DFT results

At the RPBE ΔSCF on r²SCAN+rVV10 geometries level, a surface Co atom (bonded to 9 Co, and to C of the adsorbate; level with the adsorbate-free surface's top heavy atom; one of 2 alike) beside the adsorbed product of the step ZnEt2 → ZnEt* + Et* on Co(0001) (clean surface) (surface coverage 1.19 nm⁻²) (remark: its lab check passed, but had no case like this; its calibration, in a metal, may not carry over; the product may have lower forms; about the mean of a spin-split line) shows a Co 2p3/2 binding energy (referenced to the Fermi level, calibrated to one measured line) of 778.17 eV.